CuP$_{15}$ (P2$_{1}$/c), (001)-oriented surface
functional: DFT (r2SCAN)
γ$_{surf}$: 0.13 J m⁻²

Sc$_{2}$Co$_{2}$NiSi (Cmcm), (011)-oriented surface
functional: RPBE
DFT-RPBE adsorption energy E$_{ads}$ of N: -1.21 eV

FeRh$_{2}$Zn (Fm-3m), (111)-oriented surface
functional: DFT (r2SCAN)
γ$_{surf}$: 2.48 J m⁻²

Ti$_{5}$C$_{3}$O$_{2}$ (C2/m)
functional: DFT (r2SCAN)
modulus of rigidity (G): 174 GPa
Young's modulus of elasticity: 424 GPa

LaTaO4 (Cmc21)
functional: DFT (r2SCAN)
modulus of rigidity (G): 72 GPa
Young's modulus of elasticity: 184 GPa

LiZn2InTe4 (I-42m)
functional: the study of doping limits (r²SCAN+rVV10, against HSE06's band edges)
p-type doping limit above the VBM: 0.54 eV
n-type pinning energy below the CBM: 0.83 eV
min(n-type doping limit below CBM, p-type doping limit above VBM): 0.54 eV

SiSbAs (Pbam)
functional: hybrid DFT (HSE06)
calculated minimum direct band gap: 1.50 eV
calculated band gap including spin-orbit coupling: 1.34 eV

Ba7Zn2In4Sn6Br2 (R-3m)
functional: r²SCAN+rVV10
Wulff-shape surface energy Σγ_hkl A$_{hkl}$/ΣA_hkl: 0.30 J m⁻²
surface area fraction of the dominant form on the equilibrium crystal shape: 73 %
flatness of the Wulff construction: 4.75
elongation of the crystal's equilibrium form: 1
equilibrium morphology sphericity: 0.62
energy of formation for a particle 5 nanometres in size: -0.806 eV per atom